Computed values

compound, method, z-axis Stark dipole moment [D]
"charge-neutral OV centre in cubic (3C) SiC subjected to (+0.8, −1.2, 0)% strain", ΔSCF r2SCAN with Berry-phase dipoles, -0.493
"charge-neutral OV centre in cubic (3C) SiC subjected to (+0.4, +0.4, 0)% strain", ΔSCF r2SCAN with Berry-phase dipoles, -0.662